Computed values

* amorphous HfO₂ with 6.7 OH/nm², diethylzinc adsorbed, surface cell area 1.19 nm², p = 10 Pa: transition-state theory on optB88-vdW//r2SCAN+rVV10 (remark: not checked against measurements; one patch of a glass that a learned potential made) log10(equilibrium coverage) of the molecularly adsorbed species at 250 °C, as a fraction of sites and with reactions neglected -4.1
* bare Cu(111) surface, reaction Ru(EtCp)2 → C14H17Ru* + H* (by C-H scission; Ru(EtCp)2 = bis(ethylcyclopentadienyl)ruthenium) at a full inhibitor layer of imidazole (bound by imidazole → C3H3N2* + ½ H2; 6.1 per nm²), less one molecule per cell,, 1.48 nm² surface unit cell: r2SCAN+rVV10 transition-state C–H distance (reacting atoms) 1.83 angstrom, transition-state H–Cu distance (reacting atoms) 1.52 angstrom, transition-state C–Cu distance (reacting atoms) 2.21 angstrom
* amorphous TiO2 with 4.1 OH per nm², carrying the product of Ru(acac)2(CO)2 → Ru(acac)2(CO)* + CO, reaction Ru(acac)2(CO)* + H2 → RuH(acac)(CO)* + Hacac, 1.46 nm² cell, gas at 10 Pa: transition-state theory on rev-vdW-DF2//r2SCAN+rVV10 (remark: not checked against measurements; one patch of a glass that a learned potential made) log10(r_net / s⁻¹) per site at 150 °C, competing reactions neglected -9.4, log10(r_net / s⁻¹) per site at 250 °C, competing reactions neglected -7.3, log10(r_net / s⁻¹) per site at 350 °C, competing reactions neglected -5.9, log10(r_net / s⁻¹) per site at 450 °C, competing reactions neglected -4.8
* bare W(110) surface, full inhibitor layer of (dimethylamino)dimethyl(3,3,3-trifluoropropyl)silane (bound by SiMe2(C2H4CF3)(NMe2) → SiC6H13NF3* + CH3*), supercell area 1.48 nm², surface density 1.3 molecules per nm²: r2SCAN+rVV10 (remark: this form may be reached only by further steps) work function (WF) 3.99 eV
* amorphous Ta₂O₅ with 4.7 OH/nm², H2 adsorbed on a full inhibitor layer of ethanol (bound by EtOH + OH* → C2H5O* + H2O; 4.7 per nm²), 1.27 nm² surface unit cell: ωB97M-V//r2SCAN+rVV10 (remark: r2SCAN+rVV10 missed its lab check on layers' densities and losses; one patch of a glass that a learned potential made; the slab has a lower form) adsorption energy of the intact molecule, negative when bound -0.11 eV
* SiOCH, modeled as methylated amorphous SiO₂ with 2.8 Si-CH₃ and 1.4 OH per nm², (1,3-cyclohexadiene)(methylcyclopentadienyl)iridium adsorbed, 1.45 nm² surface unit cell: optB88-vdW//r2SCAN+rVV10 (remark: not checked against measurements; one patch of a glass that a learned potential made; the slab may have a lower form) adsorption energy of the intact molecule, negative when bound -0.97 eV
* bare WC(0001), ending in W, HfCl4 adsorbed on a full inhibitor layer of (dimethylamino)trimethylsilane (bound by SiMe3(NMe2) → SiC4H12N* + CH3*; 1.1 per nm²), 0.88 nm² cell: r2SCAN+rVV10 closest approach of the molecule's Cl to any surface W atom 2.57 angstrom, closest approach of the molecule's Hf to any surface W atom 2.87 angstrom, height of the precursor's Hf relative to the undisturbed layer's topmost non-H atom -0.8 angstrom, net molecular charge in the adsorbed state (Bader partitioning) -0.75 e
* pristine TiN(100), reaction RuO4 → RuO3* + O* at a full inhibitor layer of 1-hexyne (bound by BuCCH → C6H9* + ½ H2; 5.6 per nm²), less one molecule per cell,, surface cell area 1.78 nm², p = 10 Pa: transition-state theory on rev-vdW-DF2//r2SCAN+rVV10 (remark: not checked against measurements; a surface atom is drawn up, over an unknown barrier; from a constrained structure, not a true saddle; its electronic state is in doubt; other bonds change too; the adsorbed precursor is ionized, so this holds only at about one per cell; the inhibitors move aside, over an unknown barrier; the top may be a constrained point on the way into the layer; the top of the way in, as none of the reaction's own was located; with estimated vibrations) log10(r_net / s⁻¹) per site at 150 °C, competing reactions neglected 4.1, log10(r_net / s⁻¹) per site at 250 °C, competing reactions neglected 3.7, log10(r_net / s⁻¹) per site at 350 °C, competing reactions neglected 3.3